First-principles data

HSE06 predicts that ZrSiC2 (space group No. 156) has a calculated bandgap energy of 1.32 eV.
GGA-PBE gives TaW (space group R-3m) a D_calc of 17.21 g cm⁻³, a mean NN distance of 2.848 Å, a unit-cell edge length a of 2.848 Å, a c-axis lattice parameter of 15.04 Å and a minimum nearest-neighbour distance for W of 2.848 Å.
LDA predicts that Ti2N2ClBr (space group No. 25) has a mh* (harmonic average over directions) of 0.253 m_0.
GGA-PBEsol gives hafnium(IV) silicate (space group No. 44) a calculated minimum direct band gap of 4.870 eV.
GGA-PBE predicts that PbTiO3 (space group Amm2) (+1.5% biaxial strain in the (001) plane) has a calculated minimum direct band gap of 2.566 eV.
RPBE gives InSc2N3 (space group No. 156) a calculated minimum direct band gap of 1.779 eV.
r²SCAN predicts that WTi3O8 (space group No. 12) has a V/N of 10.7 Å^3/atom.
rVV10 predicts that sodium yttrium tetrafluoride (space group No. 166) (under uniaxial strain of +0.5% in the [0001] direction) has a calculated minimum direct band gap of 6.388 eV.
GGA-PBEsol predicts that BaReO3 (space group No. 186) (+1% biaxial strain parallel to (0001)) has a unit-cell edge length a of 5.799 Å, a c-axis lattice parameter of 5.355 Å, a D_calc of 7.913 g cm⁻³, a mean NN distance of 2.155 Å, a shortest bond length from Re to its first coordination sphere of 2.011 Å and a longest Re bond length in the first coordination shell of 2.028 Å.
GGA-PBEsol predicts that PbZn3Se2Te2 (space group No. 8) has a D_calc of 6.129 g cm⁻³, a mean NN distance of 2.556 Å, a unit-cell edge length a of 15.49 Å, a b lattice parameter of 4.173 Å, a c-axis lattice parameter of 7.231 Å and a ∠(a, c) of the conventional cell of 108.8 °.
CHGNet 0.3.0 (machine-learned potential) predicts that WNbO4 (space group Pmmm) (remark: doubtful: it relaxed to a cell whose proportions differ from the given one's by over 8%) has a minimum optical phonon frequency ω_min at the Γ point (imaginary modes negative) of -25.76 cm^-1.
GGA-PBE predicts that Mg2SnSiO6 (space group No. 146) has a V/N of 10.3 Å^3/atom.